First-principles data

compound  functional  remark  result
Pm-3m TiIr3(100) on F-43m GaSb(100)  r2SCAN+rVV10  this method failed a lab check: work of separation  W_sep 3.42 J m⁻²
rhombohedral Ba3W2O9(01-12)/cubic indium arsenide (110)  r2SCAN+rVV10 with HSE06 band edges  -  hole barrier from Ba3W2O9 into InAs -3.09 eV; electron barrier from InAs into Ba3W2O9 1.55 eV
P-3m1 SrMg2N2(0001) on I-42d CuGaS2(101)  r2SCAN+rVV10  -  W_sep 1.09 J m⁻²; minimum distance across the interface d_min 1.84 Å; interfacial dipole shift -2.09 eV
tantalum nitride (10-10) [P-62m] grown on hexagonal ruthenium(10-10)  r2SCAN+rVV10  -  W_sep 4.59 J m⁻²; minimum distance across the interface d_min 2.14 Å
2D heterostructure MoSi2N4/WSTe  r2SCAN+rVV10  -  interlayer binding energy 19.6 meV/Å²; interlayer spacing 3.57 Å; dipole-induced potential step at the interface -0.129 eV
perovskite Ti3AlN(100) grown on antiperovskite Ti3AlC(100)  r2SCAN+rVV10  -  W_sep 4.71 J m⁻²; minimum distance across the interface d_min 2.07 Å; contact potential difference Φ(Ti3AlN) − Φ(Ti3AlC) -0.541 eV
Fd-3m ZrMo2(110) on Pnma Sb2S3(100), fit 2  r2SCAN+rVV10  -  minimum distance across the interface d_min 2.37 Å; interfacial dipole shift -0.505 eV
I-42d CuGaS2(110) on P-3m1 Mg3Nb6O11(11-20)  r2SCAN+rVV10 with HSE06 band edges  -  hole barrier from CuGaS2 into Mg3Nb6O11 -0.340 eV; electron barrier from Mg3Nb6O11 into CuGaS2 0.663 eV